DFT (r2SCAN) gives Y2Ni7P4 (Pmn21) a shortest Ni–P bond length of 2.13 Å and a shortest Y–P bond length of 2.81 Å.